rev-vdW-DF2 run on H2O adsorbed on Ru(10-15) precovered with 1.8 (EtCp) per nm², 1.69 nm² cell (remark: this method missed its lab check on clean surfaces; the clean surface's cell may differ in width) finished: change in adsorption energy from the clean surface (positive if weaker) = 0.13 eV
LC-ωPBE-D3(BJ)/SMD//B3LYP-D4 run on Sc–O bond cleavage in ScCl2(H2O)-OSc(OH)2(H2O) (a cluster model of Sc2O3) by HCl in aqueous solution, with 3 extra waters treated explicitly, 1 mol L⁻¹ preassembled etchant, metal first coordinates the incoming group (remark: this method missed its lab check; the change with temperature is unreliable; the metal has fewer neighbors than in many solids, so may react far more easily than its film; the metal may hold too few waters; ωB97M-V's barriers on metals are below measured ones; forms with a further bridge, which can be much lower, were left out) finished: log10 of the Eyring rate per bond in s⁻¹ (80 °C, 1 mol/L of preassociated etchant) = 4.1
r²SCAN+rVV10 on r²SCAN geometries run on a-SiO2 with F (reconstructed), one impact of a neutral 25 eV Ar atom, incident along the normal, aimed at a point 0.1 Å from the highest atom, which is F, on a line that passes 0.10 Å from F 0.8 Å above the top and 1.02 Å from Si 0.4 Å below the top, slab at 0 K, at the moment of the greatest force on the projectile (remark: not checked against measurements; one trajectory, not a mean; a learned potential made the glass) finished: potential energy (relative to the slab at rest and the projectile far away) = 10.11 eV
transition-state theory on r²SCAN+rVV10 run on a single Ir adatom on monolayer WS2 under 3% of biaxial tension (remark: this method missed its lab check on barriers) finished: rate per path of hopping in the easiest direction (25 °C) = 1.1e-07 s⁻¹, rate per path of hopping in the easiest direction (100 °C) = 0.0011 s⁻¹, rate per path of hopping in the easiest direction (250 °C) = 41 s⁻¹, rate per path of hopping in the easiest direction (400 °C) = 14000 s⁻¹
DFT (r2SCAN) run on amorphous Ga-Zn-O with Ga:Zn = 1:2, O atom (bonded to 4 Zn; 2.73 Å from the defect) at an O vacancy holding two H (charge 0; as two H on metals; the missing O was bonded to 1 Ga and 3 Zn; nearest metals Ga at 1.8 Å, Zn at 2.1 Å, Zn at 2.2 Å, Zn at 3.1 Å and Zn at 3.2 Å) (remark: not checked against measurements; a learned potential made the glass; includes a lasting rearrangement of the glass; with the core hole its sign may differ) finished: initial-state O 1s binding-energy shift (relative to its element's mean in the defect-free film) = 0.06 eV, initial-state O 1s binding-energy shift (relative to the same atom without the defect) = 0.21 eV
DFT (r2SCAN) run on silver interstitial in amorphous ZrSiO4, q = -1, ensemble mean over amorphous models, lowest-energy site in each (remark: a learned potential made the glass) finished: Bader charge of Ag = -0.04 e, net spin moment = 0.0 μB
LAK on r²SCAN geometries run on amorphous In-Ga-Zn oxide (In:Ga:Zn = 3:1:1), Ga atom (with a share of the trapped electrons; neighbours O at 1.86, 1.90 and 1.92 Å; nearest metal In at 2.66 Å; 1.82 Å from the defect) at an O vacancy (charge 0; the missing O was bonded to 2 In and 1 Ga; nearest metals In at 1.4 Å, Ga at 1.8 Å, In at 2.9 Å, In at 3.3 Å and Zn at 3.5 Å) (remark: such values missed their lab check; a learned potential made the glass; includes a lasting rearrangement of the glass; the sign means little, as η is near 1) finished: quadrupole coupling C_Q of ⁷¹Ga = -9.3 MHz, field-gradient asymmetry η = 0.97
rev-vdW-DF2 run on decomposition of SiBr2I* into SiBr2* and I* over the Mo/Si-terminated (110) facet of MoSi2 in its tetragonal phase (remark: not checked against measurements) finished: reaction energy (each species adsorbed separately) = -0.31 eV
ωB97M-V//r²SCAN+rVV10 run on unpassivated GaP(110) surface, etch step *Ga + *PH2 + HBr(g) → *Ga-Br + PH3(g) (HBr turning PH2 into PH3; once the site has reacted with 2 HBr), 1.25 nm² supercell (remark: not checked against measurements; a higher saddle may lie on the way; the saddle covers only a later part of the step; the saddle covers only part of the step) finished: reverse barrier (from the adsorbed products) = 0.96 eV
LAK on r²SCAN geometries run on a-In–Ga–Zn–O with cation ratio In:Ga:Zn = 2:1:3, In atom (bonded to 5 O; 2.96 Å from the defect) at an O vacancy (charge 0; the missing O was bonded to 1 In, 1 Ga and 1 Zn; nearest metals Ga at 1.7 Å, Zn at 1.7 Å, In at 2.2 Å, In at 3.0 Å and Zn at 3.3 Å) (remark: such values missed their lab check, which had only other elements; a learned potential made the glass) finished: quadrupole coupling C_Q of ¹¹⁵In = 209 MHz
vdW-DF2 run on Si2H6 adsorbed on bare Cu(100), coverage 0.99 per nm², intact (remark: the same calculation in r2SCAN+rVV10 missed its lab check; at best metastable, as a reacted form is lower in r2SCAN+rVV10) finished: adsorption energy (negative if bound) = -0.30 eV
r²SCAN+rVV10 run on Hf0.5Zr0.5O2, tetragonal, S.G. P42/nmc, cation sites 12.5% Sc and 6.25% Mo, cell and ions relaxed to zero stress, single Hf13Zr13Sc4Mo2O64 SQS cell finished: effective coordination number of Mo = 4.2, mean bond length of Mo = 1.815 Å, effective coordination number of O = 3.2, mean bond length of O = 2.106 Å
HSE06 on r²SCAN geometries run on AlP (F-43m) with C on 6.25% of the P sites (1.5×10²¹ cm⁻³), periodic array of neutral dopants, at the undoped r2SCAN lattice, no spin-orbit coupling (remark: not checked against measurements) finished: shift on doping of the lowest level into which the conduction band edge splits = 0.055 eV, spectral weight of the lowest level into which the conduction band edge splits = 66 %, shift on doping of the second-lowest level into which the conduction band edge splits = 0.244 eV, spectral weight of the second-lowest level into which the conduction band edge splits = 32 %
binary-encounter-Bethe (BEB) theory on G0W0 levels//ωB97X-D3(BJ) run on gaseous BMe3, name: trimethylborane (remark: this method missed its lab check) finished: peak total electron-impact ionization cross section = 11.8 Å²
hybrid DFT (HSE06) run on interstitial oxygen near the interface between amorphous ZrO2 and the underlying amorphous Al2O3, in amorphous ZrO2, 2.7 Å away from interface 1, relaxed coordination 1 × Al + 1 × O in charge state +2 and 3 × Al in charge state -2 (remark: one site in one model; a metastable level; includes a wider rearrangement of the stack; not converged with the cell's size; its depth differs with its charge; this method missed its lab check; includes rebonding) finished: vertical level above valence band of amorphous ZrO2 (charge -1 to -2) = 3.54 eV, relaxation energy after the vertical transition (charge -1 to -2) = 2.14 eV, mass-weighted displacement ΔQ between the charge states (-1/-2) = 12.4 amu^½ Å
r²SCAN+rVV10//rev-vdW-DF2 run on the reaction W((CH3)3CN)2(N(CH3)2)2* → W((CH3)3CN)2(N(CH3)2)* + N(CH3)2* on Si-terminated tetragonal WSi2(112) (remark: this method puts whole depositions too far uphill) finished: reaction energy (each species adsorbed separately) = -1.18 eV
RPBE on r²SCAN+rVV10 geometries run on MFM capacitor at V = 0 (film: Pca21 Hf0.5Zr0.5O2 (001), both electrodes: HfN (111) with N termination), cation-ordered monodomain film of 8 cation layers, rocksalt HfN electrodes strained to the film lattice, sharp interfaces, P relative to cubic fluorite (remark: the same calculation in HSE06 missed its lab check; the electrode is strained by up to 5.3%; an electrode reconstructed; sensitive to spin) finished: electron barrier (interface that the polarization points away from) = 1.13 eV, electron barrier (interface that the polarization points toward) = 0.50 eV, hole barrier (interface that the polarization points away from) = 2.99 eV, hole barrier (interface that the polarization points toward) = 3.62 eV
DFT (r2SCAN) run on a-In–Ga–Zn–O with cation ratio In:Ga:Zn = 1:2:1, Ga atom (bonded to 4 O; 2.37 Å from the defect) at interstitial H (charge -1; as a hydroxyl; nearest metals Ga at 2.4 Å, Zn at 2.6 Å, In at 3.0 Å, Ga at 3.1 Å and Ga at 3.5 Å) (remark: not checked against measurements; a learned potential made the glass; it may ionize in a larger cell; metals trap two of the electrons, and in HSE06 such forms are almost never as stable as charge +1; without the cell's charged background, about 0.2 eV higher per unit of positive charge; with the core hole its sign may differ) finished: initial-state Ga 1s binding-energy shift (relative to its element's mean in the defect-free film) = 0.32 eV, initial-state Ga 1s binding-energy shift (relative to the same atom without the defect) = 0.44 eV
DFT-PBEsol run on hydroxylated monoclinic ZrO2(001) slab carrying 7.5 bridging OH groups per square nanometer, band of the bend of OH bonded to Hf and two Zr (mixed with the bend of OH bonded to two Zr; the higher in wavenumber of 2 such; one mode per cell) at the reacting site after the step O-H* + HfCl4 → O-HfCl3* + HCl, 1.1 nm² surface cell (remark: not checked against measurements; the product may have lower forms) finished: infrared intensity (per cell, field normal to the surface) = 40 km/mol
CCSD(T)//ωB97X-D3(BJ) run on gas-phase dissociative ionization e⁻ + WO2H(OiPr) → WO2H⁺ + OiPr + 2 e⁻ (remark: not checked against measurements; some of this molecule's thresholds have a large triples correction) finished: thermochemical threshold energy at 0 K = 14.06 eV
r²SCAN ΔSCF on r²SCAN+rVV10 geometries run on clean Co(0001) surface, surface Co atom (bonded to 9 Co, and to W of the adsorbate; 0.1 Å below the adsorbate-free surface's top heavy atom) beside reacted WOCl4 (split into Cl3OW (on Co) and Cl (on Co)), at a coverage of 1.19/nm² (remark: its lab check passed, but had no case like this; other products may be lower; about the mean of a spin-split line) finished: core-level Co 2p3/2 binding-energy shift (relative to the substrate's own line) = 0.19 eV, initial-state part of the Co 2p3/2 shift (relative to the substrate's own line) = 0.03 eV, final-state (screening) part of the Co 2p3/2 shift (relative to the substrate's own line) = 0.16 eV
HISS run on interstitial oxygen near the interface between amorphous Al2O3 and the underlying amorphous SiO2, in amorphous Al2O3, 4.7 Å away from interface 1, relaxed coordination 2 × Al + 1 × O in charge state +1 and 3 × Al in charge state -2 (remark: one site in one model; a metastable level in HSE06; includes a wider rearrangement of the stack; the defect moves or rebonds away from this site; not converged with the cell's size; its depth differs with its charge; the same calculation in HSE06 missed its lab check) finished: transition level above valence band of amorphous Al2O3 (-1/-2) = 1.97 eV
RPBE ΔSCF on r²SCAN+rVV10 geometries run on clean Pt(111) surface, O atom (in CO; bonded to C) of the adsorbed product of the step CCTBA → CO* + C11H10Co2O5* (CCTBA dissociates at its Co-C bond), at a coverage of 0.94/nm² (remark: its lab check passed, but had no case like this; the program warned about the relaxation's electronic state; the product may have lower forms) finished: core-level O 1s binding energy (from the Fermi level, calibrated to one measured line) = 530.38 eV
HSE06 at r²SCAN's lattice run on 4H-silicon carbide in P63mc, no. 186, pair made of sulfur at the carbon position and a silicon antisite on the carbon site, 4H, q = 0, C1 defect symmetry finished: mean distance from Si to 4 Si neighbours (for the defect's Si) = 2.148 Å